Simulation summary

[DFT (r2SCAN)] Sc2Cu3Al in #194: real dielectric function ε_1(633 nm) = -4.9, Im(ε) at 633 nm = 16
[DFT (r2SCAN)] ZrCo4Ni in F-43m: net magnetic moment μ = 1.09 Bohr magnetons per atom
[DFT (r2SCAN)] BaNbRuAs2 in #119: modulus of elasticity in shear = 25.1 GPa, elastic modulus (E) = 68.4 GPa, Poisson's ratio = 0.36, density ρ = 7.09 g/cc, bulk modulus −V(∂P/∂V) = 82.7 GPa, A_U = 0.14
[DFT (r2SCAN)] ordered BaPd3Ga0.5Al0.5 in #166: mean Bader basin volume V_Bader of Ba = 27.0 Å3, mean Bader basin volume V_Bader of Pd = 23.5 Å3, mean Bader basin volume V_Bader of Ga = 16.6 Å3, mean Bader basin volume V_Bader of Al = 7.2 Å3
[r2SCAN shifted to the HSE06 gap] CeGaSbO6 in #163: photon energy hν at the 1 per micron onset of direct absorption = 3.46 eV, calculated absorption onset energy minus bandgap = 0.08 eV, photon energy hν at the 10 per micron onset of direct absorption = 3.83 eV, linear absorption coefficient (direct transitions, 589 nm) = 0.00 per μm, ideal PCE at 0.5 μm absorber thickness (direct transitions only) = 1.4 %
[DFT (r2SCAN)] AuF in #141: V/N = 19.3 Å³/atom
[r2SCAN+rVV10] La6AuS5 in #12: ρλ along the worst axis = 39.6 ×10⁻¹⁶ Ω m²
[DFT (r2SCAN)] Nb2Fe5GeB2 in P4/mbm (remark: metallic, and in good metals electrons carry most of the heat): Pugh's ratio B/G = 1.51, v_l = 6.64 km s⁻¹, transverse sound velocity = 3.94 km s⁻¹, average elastic wave velocity v_m = 4.36 km s⁻¹, θ_Debye = 583 K, κ_ph,min = 1.6 W/(m·K)
[DFT (r2SCAN)] ErNi4P2 in P42/mnm: interband contribution to ε_2 at 0.5 eV = 110, interband contribution to ε_2 at 0.75 eV = 52, interband contribution to ε_2 at 1 eV = 31, interband contribution to ε_2 at 1.25 eV = 24, interband contribution to ε_2 at 1.5 eV = 19, interband contribution to ε_2 at 2 eV = 13
[r2SCAN+rVV10 shifted to the HSE06 gap] LiPuBr5 in #15: long-wavelength index of refraction = 1.99, electronic contribution to the dielectric constant = 3.95, index of refraction at 589 nm = 2.30, long-wavelength Δn = 0.106, optical birefringence at 589 nm = 0.227, photon energy hν at the 1 per micron onset of direct absorption = 1.97 eV
[DFT (r2SCAN)] Ca8SnGe2 in #12: ΔE_f = -0.49 eV atom⁻¹
[DFT (r2SCAN)] Al8SiO14 in #26: hole effective mass along b = 6.8 m0, a-axis hole mass m_h,a = 8.4 m0
[hybrid DFT (HSE06)] Cr2SnPoO8 in Cmmm: calculated band-gap energy = 0.18 eV
[hybrid DFT (HSE06)] Cs2HfTe3O12 in R-3m: calculated band-gap energy = 3.38 eV
[DFT (r2SCAN)] LaNi2B2C in #139: absolute value of eQV_zz/h at the nickel nucleus = 14.1 MHz, highest nuclear quadrupole resonance frequency of nickel = 7.04 MHz, electric field gradient (EFG) V_zz at boron nuclei = -1.29 ×10²¹ V/m², B-site field-gradient asymmetry parameter = 0.00, absolute value of eQV_zz/h at the boron nucleus = 1.27 MHz, highest nuclear quadrupole resonance frequency of boron = 0.634 MHz
[r2SCAN with spin–orbit coupling] Na2CaPbCl8 in #10: spin-splitting energy ΔE (VB) = 0.00 meV, valence-band spin-splitting strength α_v = 0.00 eV Å, conduction-band spin splitting Δ_c = 0.00 meV, coefficient α of the linear-in-k spin splitting in the conduction band = 0.00 eV Å
[r2SCAN+rVV10] C8H12CdN6O4S2 in #14: a-axis hole mass m_h,a = 3.2 m0, hole effective mass along b = 3.7 m0
[DFT (r2SCAN)] Mg3Ag3Zn2 in #71: V/N = 17.1 Å³/atom
[r2SCAN+U] BaHo2NiO5 in Immm: electric field gradient (EFG) V_zz at barium nuclei = -11.2 ×10²¹ V/m², Ba-site field-gradient asymmetry parameter = 0.72, absolute value of eQV_zz/h at the barium nucleus = 64.1 MHz, highest nuclear quadrupole resonance frequency of barium = 34.7 MHz, electric field gradient (EFG) V_zz at nickel nuclei = -13.4 ×10²¹ V/m², Ni-site field-gradient asymmetry parameter = 0.04
[DFT (r2SCAN)] TcBe22 in Fd-3m: shortest Be–Be distance = 2.03 Å, Tc–Be nearest-neighbor distance = 2.49 Å
[DFT (r2SCAN)] ScRhIrZn in Pmmm: ρλ along the worst axis = 12.5 ×10⁻¹⁶ Ω m²
[r2SCAN+rVV10] BaAu2SiTe4 in #23: compression modulus = 28 GPa
[r2SCAN+rVV10] Au3Bi2Sb in #63: bandwidth of hyperbolic dispersion = 0.00 eV, average interband ε₂ between 800 and 2500 nm = 33
[r2SCAN+U] Dy2VO5 in #14: maximum atomic-sphere spin moment excluding 4f moments = 0.71 μ_B, relative energy of the lowest-lying non-altermagnetic spin structure (lowest altermagnet taken as zero) = -1.6 meV per magnetic atom
[r2SCAN+rVV10] GaGeAsS in #156: 11 component of the elastic stiffness tensor in Voigt notation = 126 GPa, 12 component of the elastic stiffness tensor in Voigt notation = 28.4 GPa, 13 component of the elastic stiffness tensor in Voigt notation = 13.6 GPa, 33 component of the elastic stiffness tensor in Voigt notation = 27.3 GPa, 44 component of the elastic stiffness tensor in Voigt notation = 10.4 GPa, 14 component of the elastic stiffness tensor in Voigt notation = -5.9 GPa
[DFT (r2SCAN)] CaY3Ir in P21/m: Y–Ir nearest-neighbor distance = 2.85 Å, Ca–Y nearest-neighbor distance = 3.63 Å
[DFT (r2SCAN)] YHfCoAs2 in P63mc: mean Bader basin volume V_Bader of Y = 15.5 Å3, mean Bader basin volume V_Bader of Hf = 13.7 Å3, mean Bader basin volume V_Bader of Co = 13.9 Å3, mean Bader basin volume V_Bader of As = 25.2 Å3
[DFT (r2SCAN)] La8Ir5Pt in #82: compression modulus = 70 GPa
[DFT (r2SCAN)] Mg5MoRh6 in Immm: interband contribution to ε_2 at 0.5 eV = 75, interband contribution to ε_2 at 0.75 eV = 40, interband contribution to ε_2 at 1 eV = 35, interband contribution to ε_2 at 1.25 eV = 29, interband contribution to ε_2 at 1.5 eV = 26, interband contribution to ε_2 at 2 eV = 28
[DFT (r2SCAN)] Ca3NiAl3Sn2 in P-62m: CIELAB lightness = 79, CIELAB a* = 1, color parameter b* = 8, chroma (C*_ab) = 8
[r2SCAN+rVV10] BaLu2Se4 in #62: modulus of elasticity in shear = 33.9 GPa, elastic modulus (E) = 85.8 GPa, Poisson's ratio = 0.26, density ρ = 6.94 g/cc, bulk modulus −V(∂P/∂V) = 60.3 GPa, A_U = 0.07; vs experimental value: density 6.97 g/cm³ (CaFe2O4 type, X-ray)
[r2SCAN+rVV10] Mn2VSe3 in #11: ΔE_f = -0.79 eV atom⁻¹